Within r2SCAN+U, Ba2NiTe3O12 [R-3m] is found to have an energy of formation of -1.72 eV/atom.
Within G₀W₀@HSE06 with spin-orbit coupling, ScPtAs [F-43m] (start: HSE06) is found to have a margin of the class by G0W0 of 0.30 eV and an inversion energy by G0W0 (negative if inverted) of -0.30 eV.
Within DFT (r2SCAN), NbMoO2 [Pm] is found to have a volume of 12.7 Å³/atom.
Within DFT (r2SCAN), a (331)-oriented surface of HfTcSb [F-43m] is found to have a surface energy of 1.28 J/m2.
MgB2O4 [C2/c] was studied in DFT (r2SCAN), where its energy of formation equals -2.73 eV/atom.
HfTi2C2 [R-3m] was studied in DFT (r2SCAN), where its bulk modulus equals 162 GPa.
Nb2MnB2 [P4/mbm] was studied in DFT-PBEsol (remark: the magnetic order is undecided), where its net moment equals 0.08 μB/atom.
Y3Rh2Ge [Pnma] was studied in DFT (r2SCAN), where its density equals 6.72 g/cm³, its energy above competing phases equals 94 meV/atom, its cohesive energy equals 5.36 eV/atom and its states at Fermi level equals 0.59 per eV per atom.
Within r2SCAN+U, GeMoO4 [I41md] is found to have a density of 6.16 g/cm³ and an energy above competing phases of 32 meV/atom.
Within DFT (r2SCAN), SrMg2O3 [Cmc21] is found to have a calculated least direct gap of 4.13 eV.
Within r2SCAN+rVV10, Ca4HfSi4O14·5H2O [P1] is found to have an energy of formation of -2.44 eV/atom.
Ru2SiO7 [P2] was studied in r2SCAN+rVV10, where its volume equals 11.7 Å³/atom.
Within r2SCAN+rVV10, CsRb2AuPb2Sn2 [Pmmn] is found to have an energy of formation of -0.37 eV/atom.
Within r2SCAN+U+rVV10, WSeF2 [P3] (remark: without spin-orbit coupling) is found to have a calculated band gap of 0.10 eV.
Within r2SCAN+rVV10, Cd2AsSe4F [P1] is found to have an energy of formation of -0.68 eV/atom.
SnSiF [P2/c] (no spin) was studied in r2SCAN+rVV10, where its density equals 4.53 g/cm³, its cohesive energy equals 4.39 eV/atom and its states at Fermi level equals 0.147 per eV per atom.
Within DFT (r2SCAN), Mg2Pd2H [Cmce] is found to have a bulk modulus of 100 GPa.
Within r2SCAN+U, SrCoO2F [P-1] is found to have an energy of formation of -2.52 eV/atom.
Li3La2V4O12 [Cmmm] was studied in DFT (r2SCAN), where its net moment equals 0.00 μB/atom.
Within r2SCAN+U+rVV10, Co2B6O9ClF2(NO3) [P3] is found to have an energy of formation of -2.06 eV/atom.
CaCuO2 [I41/amd] was studied in r2SCAN+U, where its density equals 4.97 g/cm³ and its energy above competing phases equals 88 meV/atom.
Within r2SCAN+rVV10, Ni3RuSb3 [Cc] is found to have a net moment of 0.00 μB/atom.
The (111) surface of Hf3VPd4Sn4 [P-43m] was studied in DFT (r2SCAN), where its surface energy equals 1.63 J/m2.
Within r2SCAN+DMFT at 600 K, paramagnetic, Y2Nb2O7 [Fd-3m] (double counting: following, bands: r2scan, kelvin: 600) is found to have a paramagnet's gap by DMFT of 0.0 eV.